{"compound": "thortveitite-type In2Ge2O7", "space_group": "C2/m", "system": "+1.5% biaxial strain in the (001) plane", "method": "r2SCAN meta-GGA", "longest distance from In to its first shell of neighbours [Å]": 2.260, "strain normal to the (001) plane [%]": -1.588}
{"compound": "In3GaSbAs3", "space_group": "Amm2", "system": "+1.2% biaxial strain in the (100) plane", "method": "r2SCAN meta-GGA", "longest distance from In to its first shell of neighbours [Å]": 2.825, "strain normal to the (100) plane [%]": -0.716}